DFT results

| Compound | Space group | Case | Method | Remark | Result |
|---|---|---|---|---|---|
| (010)-oriented MnO8Sb2Sn surface | Cmmm | 6.8 Å thick | DFT (LDA) | not the ground state; doubtful: it includes the strain energy of another functional's geometry | surface energy per unit area 0.72 J/m^2 |
| (11-20)-oriented AsHf2P surface | R3m | 7.3 Å thick | DFT-PBEsol | - | work function φ 4.10 eV |
| Hf2NbC3 | I4/mmm | (001) surface, 13.6 Å film | hybrid DFT (HSE06) | doubtful: it includes the strain energy of another functional's geometry | surface energy per unit area 1.82 J/m^2 |
| Co-Al compound CoAl3 | P-3m1 | - | DFT (r2SCAN) | - | a-axis lattice constant 2.790 Å; lattice constant c 8.285 Å |
| Cs5Nb2S4Br9 | Immm | neutral Cs vacancy (6-fold site), 40-atom cell | hybrid DFT (HSE06) | - | calculated maximum bandgap in the neighbourhood of the Fermi energy 2.442 eV; calculated HOMO-LUMO gap 0.000 eV |
| GaAlNAs | P2221 | (110) surface, 10.7 Å film | DFT (LDA) | doubtful: it includes the strain energy of another functional's geometry | surface energy per unit area 0.50 J/m^2 |
| Ni-Cu-Zn compound NiCu2Zn3 | P-3m1 | (10-10) surface plane, 7.1 Å thick | r2SCAN+rVV10 | - | work function φ 4.67 eV |
| La2MoO6 (lanthanum molybdenum oxide) | P2_1/c | neutral Mo-on-La antisite (Mo_La), 36-atom supercell | r2SCAN+rVV10 | - | net magnetic moment of the simulation cell (spin only) 3 μB; largest local spin magnetic moment μ_spin 1.762 μB |
| SrMgSi4 (strontium magnesium silicide) | P6/mmm | - | DFT-PBEsol | - | E_f -0.16 eV per atom |
| Mg2Sc3Hf | P4/mmm | - | PET-MAD-S 1.6 (machine-learned potential) | - | G_VRH 24.86 GPa; Hill-averaged Young's modulus 64.53 GPa; C11 97.18 GPa; C12 13.19 GPa; C13 47.19 GPa; C33 70.14 GPa |
| Ge2NSc2V2 | I4/mmm | Sn dopant on a Ge site (Sn_Ge), substitution level 1/10 | r2SCAN+D3(BJ)-ATM | doubtful: the cells may differ in a second way, such as a distortion that only some of them made, so their differences needn't come from the stated change | N(E) within ~0.4 eV of E_F 0.592 states/eV per atom |
| Sc-Rh-Pt compound ScRhPt2 | P4/mmm | neutral missing Pt atom (v_Pt), 32-atom supercell | vdW-DF-cx | - | N(E) within ~0.4 eV of E_F 0.835 states/eV per atom |
| Sc4Zr5 | I4/mmm | (110) surface, 20.2 Å film | mBEEF | - | work function φ 3.02 eV |
| neptunium (Np) | Pnma | (001) surface plane, 8.3 Å thick | DFT-PBEsol | - | work function φ 2.89 eV |
| Mg-Sc-Zn compound Mg2ScZn9 | C2/m | neutral missing Mg atom (v_Mg), supercell size: 36 atoms, reference: pure elements | r2SCAN+D3(BJ) | - | E_form 1.55 eV |
| cubic Laves phase Al2Pu | - | neutral Al-on-Pu antisite (Al_Pu), Pu-rich environment, 24 atoms per supercell | TM | doubtful | E_form 2.60 eV |
| γ-N3Nb4 | - | P dopant on a N site (P_N) (site 2 of 2), substitution level 1/15 | DFT (r2SCAN) | - | N(E) within ~0.4 eV of E_F 0.414 states/eV per atom |
| B20 GeRu | P2_13 | Mn dopant on a Ru site (Mn_Ru), substitution level 1/16 | MACE-MPA-0 (machine-learned potential) | - | substitution energy 0.03 eV |
| La3BiS2 | P-3m1 | - | r2SCAN+SOC | - | N(E) within ~0.2 eV of E_F 0.477 states/eV per atom |
| Cs2TlRhCl6 (cesium thallium rhodium chloride) | Fm-3m | Te dopant on a Cl site (Te_Cl), substitution level 1/24 | TASK | - | net magnetic moment of the simulation cell (spin only) 1 μB; largest local spin magnetic moment μ_spin 0.453 μB |
| Pd5AuAg2 | Pbam | neutral Au-on-Pd antisite (site 1 of 3), 32-atom cell, from the pure elements | r2SCAN+SOC | doubtful: it includes the strain energy of another functional's geometry | E_form -0.14 eV |
| (001)-oriented IrPTe surface | P2_13 | 9.0 Å thick | SG4 | - | ionization potential (IP) 4.76 eV |
| Ta3NbC5 (tantalum niobium carbide) | Cm | - | PET-OMat-S (machine-learned potential) | - | mean atomic volume 12.2 Å^3/atom |
| strontium tin oxide (SrSnO3) | Imma | Ir dopant on a Sr site (Ir_Sr), substitution level 1/8 | MS-B86bl | - | net magnetic moment of the simulation cell (spin only) 3 μB; largest local spin magnetic moment μ_spin 2.386 μB |